RuCuAl (space group Cmcm) by r²SCAN+rVV10 -> E_f -0.19 eV atom⁻¹
ScTi2Al4 (space group I4/mmm) by PET-OMAD-S (machine-learned potential) -> E_f -0.41 eV atom⁻¹
ZrTe4 (space group P4/mcc) by BEEF-vdW -> E_f -0.54 eV atom⁻¹
Au2AgZn (space group P4/mmm) by r2SCAN meta-GGA -> E_f -0.16 eV atom⁻¹
HfAu4Al3 (space group P4/mmm) by DFT-LDA -> E_f -0.45 eV atom⁻¹
Al6Ge5 (space group R-3c) by r2SCAN meta-GGA -> E_f 0.04 eV atom⁻¹
NbRh2 (space group P63/mmc) by DFT-LDA -> E_f -0.43 eV atom⁻¹
Zn3InAlSeS5 (space group R3) by DFT (PBEsol) -> E_f -0.79 eV atom⁻¹
L12 Cu3Al (space group Pm-3m) by RPA@r²SCAN -> E_f -0.18 eV atom⁻¹; vs experiment: Cu3Al (phase not stated): formation enthalpy -16.8 kcal/mol (298 K)
PdCu6Ge (space group P-6m2) by r2SCAN meta-GGA -> E_f -0.05 eV atom⁻¹
CuAsTe (space group P-3m1) by r2SCAN meta-GGA -> E_f -0.02 eV atom⁻¹
VNb3C2P2 (space group P3m1) by r2SCAN meta-GGA -> E_f -0.87 eV atom⁻¹